Calculated properties

When gaseous Y(OH) (name: hydroxoyttrium) is calculated with ωB97M-V//ωB97X-D3(BJ), the Y 5s share of the orbital emptied by vertical ionization is 88 %, the Y 4d share of the orbital emptied by vertical ionization is 6 %, the share of the orbital emptied by vertical ionization that lies outside the free atoms' occupied shells is 5 % and the root-mean-square radius of the orbital emptied by vertical ionization is 2.2 Å. We ran ωB97M-V//ωB97X-D3(BJ) on gaseous Y(SH)2 (name: bis(sulfanyl)yttrium) and found that its Y 5s share of the orbital emptied by vertical ionization is 57 %, its Y 4d share of the orbital emptied by vertical ionization is 25 %, its share of the orbital emptied by vertical ionization that lies outside the free atoms' occupied shells is 14 % and its root-mean-square radius of the orbital emptied by vertical ionization is 2.0 Å.